Computed values

At the vdW-DF-cx level, ScCu3Se3 [R-3] (-1.5% isotropic strain within the (0001) plane) shows an energy difference ΔE with respect to the unstrained lattice of 3.126 meV atom⁻¹ and a mean in-plane normal stress in the tension-positive convention of -1.878 GPa.
At the DFT (PBEsol) level, Rb2NaAgTi2O6 [C2] (+2.25% shear strain between [001] and [010]) shows an energy difference ΔE with respect to the unstrained lattice of 0.550 meV atom⁻¹ and a shear stress of 0.552 GPa.
At the vdW-DF-cx level, TaVSn2S6TeSe [P3m1] (+2.4% biaxial strain in the (0001) plane, other dimensions held) (remark: doubtful: it includes the strain energy of another functional's geometry) shows an energy difference ΔE with respect to the unstrained lattice of 26.41 meV atom⁻¹.
According to DFT (PBEsol), In5P3As2 [R3m] (-1.2% biaxial strain in the (0001) plane) has an energy difference ΔE with respect to the unstrained lattice of 3.147 meV atom⁻¹ and a mean in-plane normal stress in the tension-positive convention of -1.599 GPa.
At the MACE-MPA-0 (machine-learned potential) level, cubic SrTiO3 [Pm-3m] (+2.4% uniaxial strain along [110], other dimensions held) shows an energy difference ΔE with respect to the unstrained lattice of 6.700 meV atom⁻¹ and a uniaxial stress (tension positive) of 7.112 GPa.
According to PET-OMat-S (machine-learned potential), In2GaAlO6 [P-6m2] (-1.5% isotropic strain within the (0001) plane) has an energy difference ΔE with respect to the unstrained lattice of 5.146 meV atom⁻¹ and a mean in-plane normal stress in the tension-positive convention of -4.847 GPa.
According to MACE-MPA-0 (machine-learned potential), B2 CoFe [Pm-3m] (under biaxial strain of -3% in the (001) plane, other dimensions fixed) has an energy difference ΔE with respect to the unstrained lattice of 31.98 meV atom⁻¹ and a mean in-plane normal stress in the tension-positive convention of -15.29 GPa.
At the DFT (LDA) level, 2H-WSe2 (+3% isotropic strain within the (0001) plane) shows an energy difference ΔE with respect to the unstrained lattice of 24.78 meV atom⁻¹ and a mean in-plane normal stress in the tension-positive convention of 6.671 GPa.
According to GFN1-xTB (tight binding), β-Si3N4 [P6_3/m] (+1.5% isotropic strain within the (0001) plane) has an energy difference ΔE with respect to the unstrained lattice of 6.455 meV atom⁻¹ and a mean in-plane normal stress in the tension-positive convention of 5.979 GPa.
According to MACE-MPA-0 (machine-learned potential), MoGe [P2_13] (under biaxial strain of +2% in the (001) plane, other dimensions fixed) has an energy difference ΔE with respect to the unstrained lattice of 13.84 meV atom⁻¹ and a mean in-plane normal stress in the tension-positive convention of 6.873 GPa.
At the DFT (PBE) level, Ba2TiSnO6 [P4/mmm] (-0.5% isotropic strain within the (001) plane) shows an energy difference ΔE with respect to the unstrained lattice of 0.733 meV atom⁻¹ and a mean in-plane normal stress in the tension-positive convention of -1.470 GPa.
At the DFT (PBE) level, SnSi3Ge4 [Pmm2] (+2% isotropic strain within the (001) plane) shows an energy difference ΔE with respect to the unstrained lattice of 6.856 meV atom⁻¹ and a mean in-plane normal stress in the tension-positive convention of 2.285 GPa.